formula; space group; functional; ΔH_f [eV/atom]
trigonal Na2CdTe2; P3m1; DFT (r2SCAN); -0.9
rhombohedral Mg2ScTaO6; R3; DFT (r2SCAN); -3.3
tetragonal Zr4TiZn; P4/mmm; r²SCAN+SOC; -0.1
trigonal BaAg2S2; P-3m1; DFT-PBEsol; -0.9